First-principles data

yttrium titanium oxide (YTiO3) (space group Cc, no. 9), at 600 K by r2SCAN+U → frequency below which phonons contribute 50% of κL in 100 nm grains 72 cm-1, frequency below which phonons contribute 90% of κL in 100 nm grains 208 cm-1
cesium cerium telluride (CsCeTe4) (space group P4/nbm, no. 125), at 300 K by r2SCAN+rVV10 → frequency below which phonons contribute 50% of κL in 100 nm grains 33 cm-1, frequency below which phonons contribute 90% of κL in 100 nm grains 69 cm-1
Li3AlMo2O6(AsO4)2 (space group P-1), at 300 K by DFT (r2SCAN) → frequency below which phonons contribute 50% of κL in 100 nm grains 77 cm-1, frequency below which phonons contribute 90% of κL in 100 nm grains 427 cm-1
NaCrSeS (space group R3m, no. 160), at 600 K by DFT (r2SCAN) → frequency below which phonons contribute 50% of κL in 100 nm grains 93 cm-1, frequency below which phonons contribute 90% of κL in 100 nm grains 169 cm-1
Ni(VO)2(PO4)2 (space group P2_1/c, no. 14), at 600 K by r2SCAN+U → frequency below which phonons contribute 50% of κL in 100 nm grains 81 cm-1, frequency below which phonons contribute 90% of κL in 100 nm grains 449 cm-1
Sr2Zn2Sb2O (space group P6_3/mmc, no. 194), at 300 K by DFT (r2SCAN) → frequency below which phonons contribute 50% of κL in 100 nm grains 65 cm-1, frequency below which phonons contribute 90% of κL in 100 nm grains 123 cm-1
iron(III) borate (space group Pnma, no. 62), at 600 K by r2SCAN+U → frequency below which phonons contribute 50% of κL in 100 nm grains 121 cm-1, frequency below which phonons contribute 90% of κL in 100 nm grains 285 cm-1
h-indium manganite (space group P6_3cm, no. 185), at 600 K by r2SCAN+U → frequency below which phonons contribute 50% of κL in 100 nm grains 82 cm-1, frequency below which phonons contribute 90% of κL in 100 nm grains 339 cm-1
SrGa2P2 (space group R-3m), at 300 K by DFT (r2SCAN) → frequency below which phonons contribute 50% of κL in 100 nm grains 89 cm-1, frequency below which phonons contribute 90% of κL in 100 nm grains 148 cm-1
Li3Sc(BO3)2 (space group P21/c), at 600 K by DFT (r2SCAN) → frequency below which phonons contribute 50% of κL in 100 nm grains 90 cm-1, frequency below which phonons contribute 90% of κL in 100 nm grains 240 cm-1
alpha-ruthenium tetraphosphide, at 600 K by DFT (r2SCAN) → frequency below which phonons contribute 50% of κL in 100 nm grains 121 cm-1, frequency below which phonons contribute 90% of κL in 100 nm grains 245 cm-1
BiGaCr2S6 (space group P21/m), at 600 K by DFT (r2SCAN) → frequency below which phonons contribute 50% of κL in 100 nm grains 89 cm-1, frequency below which phonons contribute 90% of κL in 100 nm grains 171 cm-1
Mg6ZrS8 (space group Fm-3m), at 600 K by DFT (r2SCAN) → frequency below which phonons contribute 50% of κL in 100 nm grains 78 cm-1, frequency below which phonons contribute 90% of κL in 100 nm grains 259 cm-1
Y4C7 (space group P21/c), at 300 K by DFT (r2SCAN) → frequency below which phonons contribute 50% of κL in 100 nm grains 81 cm-1, frequency below which phonons contribute 90% of κL in 100 nm grains 173 cm-1
bismuth magnesium iridium oxide (BiMgIrO6) (space group P-31c, no. 163), at 600 K by DFT (r2SCAN) → frequency below which phonons contribute 50% of κL in 100 nm grains 81 cm-1, frequency below which phonons contribute 90% of κL in 100 nm grains 213 cm-1
strontium hafnium oxide (Sr2Hf7O16) (space group R-3, no. 148), at 300 K by DFT (r2SCAN) → frequency below which phonons contribute 50% of κL in 100 nm grains 74 cm-1, frequency below which phonons contribute 90% of κL in 100 nm grains 171 cm-1